Simulation summary

compound, symmetry, theory, highest magnetic moment on any atom [Bohr magnetons], saturation magnetization [T]
MgOs2O6, Pnn2, HSE06, 1.46, 0.68